Simulation summary

With PBE+D3, we obtain for CdHg<sub>3</sub>Zn<sub>2</sub>Te<sub>6</sub> [P1, No. 1] (remark: doubtful: it includes the strain energy of another functional's geometry) a mixing energy relative to Cd<sub>2</sub>ZnTe<sub>3</sub> and Hg<sub>2</sub>ZnTe<sub>3</sub> in the Cc structure of 1.366 meV per atom.